Computed values

Q: What does r2SCAN give for an In atom (neighbours O at 2.09, 2.09, 2.14, 2.19 and 2.27 Å; nearest metal Zn at 2.90 Å; 4.08 Å from the defect) at an O vacancy holding one H (charge 0; as H on metal; the missing O was bonded to 2 In and 1 Ga; nearest metals Ga at 1.7 Å, In at 1.9 Å, Ga at 3.3 Å, In at 3.4 Å and Zn at 3.7 Å) in underdense amorphous InGaZnO$_4$ of density 4.75 g/cm³ (remark: a learned potential made the glass; this form is never the stable one in HSE06)?
A: The net s spin on the atom (in its PAW sphere) is 0.008 electrons, the net p spin on the atom (in its PAW sphere) is 0.006 electrons and the net d spin on the atom (in its PAW sphere) is 0.002 electrons.